DFT results

Calculations on an isolated sheet of CdBr<sub>2</sub> with PET-OMAD-S (machine-learned potential) (remark: doubtful: it includes the strain energy of another functional's geometry) yield an E<sub>form</sub> of -1.0 eV per atom.

Calculations on monoclinic ordered Sn<sub>0.25</sub>Ge<sub>0.75</sub>Te<sub>0.25</sub>Se<sub>0.5</sub>S<sub>0.25</sub> (space group Pm, #6) (periodic 1/1 multilayer) with LDA yield a hole effective mass (harmonic mean over directions) of 0.426 m_0.